{"compound": "α-cristobalite SiO2(101) with 4.9 single silanols per nm²", "system": "band of the Hf-O stretch of O bonded to C and Hf (mixed with the rock of CH3 bonded to C; skeletal bend at CH bonded to two C and O; 2 modes per cell) at the reacting site after the step O-H* + Hf(OiPr)4 → O-Hf(OiPr)3* + iPrOH, 1.6 nm² cell", "method": "r2SCAN+rVV10", "remark": "such values missed their lab check in r2SCAN+rVV10; the product may have lower forms", "harmonic band position averaged over modes with intensities as weights [cm-1]": 574, "harmonic band position after H → D exchange [cm-1]": 516}
{"compound": "HfO2", "space_group": "Pca21", "system": "Ta on Hf's site next to interstitial H, charge -1, C1 symmetry, local vibrational mode: the highest of 3, mainly a stretch of Ta-H", "method": "RPBE at r2SCAN's lattice", "wave number within the harmonic approximation [cm-1]": 1648}